Calculated properties

formula & space group & case & functional & remark & electron affinity [eV] & lab value \\
\hline
SnHfS4 & #74 & (110) surface plane, 7.7 Å thick film & HSE06@PBE & - & 4.9 & - \\
ordered Na2S0.5Se0.5 & #123 & (101) surface plane, 7.7 Å thick film & AM05 & - & 1.3 & - \\
AlPO4 & #4 & (001) surface plane, 9.0 Å thick film & DFT-r2SCAN & - & 3.9 & - \\
zinc-blende SiGe & F-43m & (110) surface, 11.8 Å film, hydrogen-capped & DFT-PBEsol & - & 3.6 & - \\
AlScCTe & #160 & (11-20) surface plane, 11.4 Å thick film & DFT-PBE & - & 3.8 & - \\
wurtzite SnC & - & (10-10) surface plane, H-terminated 6.1 Å slab & DFT-PBEsol & - & 2.3 & - \\
Pt2Sn2S7Se & #8 & 2D slab, layer count 1 & DFT (LDA) & doubtful & 5.0 & - \\
Al3PAs2 & #156 & (11-20) surface plane, 6.0 Å thick film & HSEsol & - & 5.0 & - \\
GeBi2S2Te2 & R3m & sheet, 2 layers & r2SCAN+rVV10 & doubtful & 5.3 & - \\
BN & - & 2D slab & DFT-PBE & - & 1.1 & - \\
ordered InTe0.5Se0.5 & #156 & 2D slab, layer count 1 & DFT (LDA) & doubtful & 4.8 & - \\
GaInAsSb & #25 & (010) surface plane, 11.0 Å thick film & DFT-PBE & - & 4.2 & - \\
TlI & Cmcm & sheet, 1 layer & HSE06@PBE & - & 2.3 & TlI (Cmcm): electron affinity = 3 eV \\
Bi3SbSeTe5 & #8 & 2D slab, 2-layer-thick film & DFT-HSE06 & doubtful & 4.3 & - \\
ordered GeS0.5Se0.5 & #11 & 2D slab, 3-layer-thick film & rev-vdW-DF2 & - & 3.8 & - \\
ZrSSe & #8 & 2D slab, layer count 1 & DFT (LDA) & doubtful & 5.6 & - \\
MoW2S4Se2 & #8 & 2D slab, layer count 1 & PBE+D3(BJ) & doubtful & 4.1 & - \\
zinc-blende AlAs & F-43m & (110) surface, 4.1 Å film & DFT-r2SCAN & - & 3.6 & AlAs (F-43m): electron affinity = 3.5 eV (approximate value) \\
Bi2Sb2SeS5 & - & 2D slab & PBE0@PBE & doubtful & 4.8 & - \\
Pd3P2S8 & #164 & 2D slab, layer count 1 & vdW-DF & - & 4.5 & - \\
orthorhombic tridymite (SiO2) & C2221 & (110) surface, 4.4 Å film & DFT-PBEsol & - & 2.9 & SiO2 (phase not stated): electron affinity = 0.9 eV \\
Ca3S2Se & #187 & (11-20) surface plane, 8.0 Å thick film & DFT (LDA) & - & 2.7 & - \\
Ga7AlTe2Se2S4 & - & 2D slab & DFT-PBEsol & doubtful & 4.0 & - \\
NaOH & - & 2D slab & DFT-HSE06 & - & 1.3 & - \\